Q: What does r2SCAN give for vacancy-ordered double perovskite Cs2SnCl6 (Fm-3m)?
A: The net spin moment is 0.00 μ_B/atom.

Task: estimate the r2SCAN result for Sr2RuO5 (Pnma, no. 62) (remark: not an altermagnet).
Answer: degree of spin polarisation of a current flowing in the best direction 0.00 %, largest altermagnetic band splitting 0.00 eV and mean altermagnetic band splitting 0.000 eV

Q: What does r2SCAN give for Ti6GaC (R-3, no. 148) (remark: the magnetic order is undecided)?
A: The highest magnetic moment on any atom is 0.09 μ_B, the spontaneous magnetization is 0.10 T, the magnitude of the spin polarization at the Fermi level is 8 % and the energy advantage of parallel spin alignment over the best alternative arrangement is 3 meV per magnetic atom.

Task: estimate the r2SCAN result for β-MoB (Cmcm, no. 63).
Answer: net spin moment 0.00 μ_B/atom